Compound; Case; Functional; Remark; ΔE_seg for the most stable segregation site, bulk Ru substitutional reference (negative = attractive) [eV]
Cl at the (10-12)[1-210] symmetric tilt grain boundary of hcp Ru; Γ = 1/0.69 atoms/nm²; r²SCAN; this method missed its lab check; -1.04